Computed values

Q: What does WC give for Y3Au2In (P4/mmm) (-2% biaxial strain in the (100) plane)?
A: The density of states within about 0.2 eV of the Fermi level is 0.676 states/eV per atom, the energy relative to the unstrained cell is 5.316 meV/atom and the mean in-plane stress, positive in tension is -1.849 GPa.

Task: estimate the rVV10 result for orthorhombic SnAsSe (Pnna) (remark: doubtful).
Answer: mean electron mass 0.30 electron masses

Q: What does HSE06 give for tetragonal AgScSe2 (I-42d) (on the lattice of AgInSe2)?
A: The theoretical smallest direct gap is 3.006 eV.

Task: estimate the WC result for rhombohedral NaPSe2 (R-3m).
Answer: theoretical band gap 0.37 eV